We ran DFT (PBEsol) on a neutral In-on-Ga antisite (site 2 of 2) in In2GaAlN4 in P3m1 (48-atom cell, from the pure elements) and found that its defect formation enthalpy ΔHf is 0.97 eV.

We ran vdW-DF2 on a neutral yttrium vacancy (VY) in rock-salt yttrium monoantimonide in Fm3̄m (32-atom supercell, Y-rich conditions) (remark: doubtful: it includes the strain energy of another functional's geometry) and found that its defect formation enthalpy ΔHf is 3.53 eV.

We ran DFT (PBEsol) on the neutral platinum self-interstitial (Ptᵢ) in orthorhombic Ni₃PtSi₄ in Pmc2₁ (32-atom host supercell, chemical potentials taken from the elemental phases) (remark: doubtful: it includes the strain energy of another functional's geometry) and found that its defect formation enthalpy ΔHf is -0.06 eV.

We ran DFT (PBE) on a neutral H interstitial in Al7Mo in Pm-3 (32-atom cell, from the pure elements) (remark: doubtful: it includes the strain energy of another functional's geometry) and found that its defect formation enthalpy ΔHf is -0.02 eV.

When a neutral interstitial oxygen atom (Oᵢ) in trigonal magnesium germanium nitride in P3m1 (biaxially strained by +1.6% in the (0001) plane (ordered-cell indices), supercell of 36 atoms, chemical potentials of the pure elements) is calculated with MACE-MPA-0 (machine-learned potential), the defect formation enthalpy ΔHf is -0.02 eV.

When a neutral tellurium vacancy (VTe) (next to 1 Mo and 2 Re) in orthorhombic ReMoS₂Te₂ in Imm2 (24-atom host supercell, chemical potentials taken from the elemental phases) is calculated with PET-OMAD-S (machine-learned potential), the defect formation enthalpy ΔHf is 2.47 eV.

We ran optB88-vdW on a neutral silicon vacancy (VSi) (site 1 of 2) in orthorhombic ordered Sn₀.₂₅Si₀.₇₅O₂ in Cmmm (24-atom host supercell, chemical potentials taken from the elemental phases) and found that its defect formation enthalpy ΔHf is 12.41 eV.

When the neutral molybdenum self-interstitial (Moᵢ) in trigonal MoTiN in P31m (27-atom host supercell, chemical potentials taken from the elemental phases) is calculated with PET-MAD-S 1.6 (machine-learned potential), the defect formation enthalpy ΔHf is 6.45 eV.